Compound & Case & Theory & Remark & Average Bader charge of the cations in cation plane 1 [e] & Average Bader charge of the cations in cation plane 2 [e] & Average Bader charge of the cations in cation plane 3 [e] & Average Bader charge of the cations in cation plane 4 [e] & Average Bader charge of the cations in cation plane 5 [e] & Average Bader charge of the cations in cation plane 6 [e] \\
\hline
slab of Pca2_1 Hf$_{0.5}$Zr$_{0.5}$O$_{2}$(111) in contact on both sides with the (111) surface of short-circuited rhodium electrodes & 6 cation planes thick, ordered alloy, fcc Rh strained to fit the film, abrupt single-domain model, polarization counted from cubic fluorite, with 1/2 O removed for each outermost cation at its top interface, polarized toward the top interface, planes counted from the interface that the polarization points away from & r2SCAN+rVV10 & not checked against measurements & 2.59 & 2.67 & 2.67 & 2.67 & 2.67 & 2.36 \\